Formula; Space group; Theory; Result
β-YAl3; R-3m, #166; HISS; density of states N(E) averaged over approximately E_F ± 0.4 eV 0.279 states/eV per atom
Ba2Sr2Cd4Si3Ge; I4mm; hybrid DFT (HSE06); density of states N(E) averaged over approximately E_F ± 0.4 eV 0.130 states/eV per atom
TiVC2; P4/mmm, #123; SCAN; density of states N(E) averaged over approximately E_F ± 0.4 eV 0.404 states/eV per atom
Ta2NbRu3Ni3Cu3; P-1, #2; DFT (r2SCAN); "density of states N(E) averaged over approximately E_F ± 0.4 eV 0.348 states/eV per atom; highest zone-center phonon frequency of the computed cell 259.0 cm-1; mixing energy relative to NbRuNiCu and TaRuNiCu in the Pmmm structure 0.080 meV atom⁻¹"